Simulation summary

DD-RSH-CAM predicts that Ca on La's site in cubic La2O3 in Ia-3 (on the 24d site with 6 O neighbours at a mean 2.45 Å) has a nearest-neighbour Ca–O distance, charge state +2 of 2.21 angstrom, a Ca off-site displacement, q = +2 of 0.52 angstrom, a nearest-neighbour Ca–O distance, charge state +1 of 2.33 angstrom, a Ca off-site displacement, q = +1 of 0.24 angstrom, a nearest-neighbour Ca–O distance, charge state -1 of 2.45 angstrom and a Ca off-site displacement, q = -1 of 0.02 angstrom.

DFT (r2SCAN) predicts that calcium incorporated on the titanium sublattice in rhombohedral BTO in R3m has a nearest-neighbour Ca–O distance, charge state 0 of 2.20 angstrom, a Ca off-site displacement, q = 0 of 0.12 angstrom, a nearest-neighbour Ca–O distance, charge state -2 of 2.22 angstrom and a Ca off-site displacement, q = -2 of 0.11 angstrom.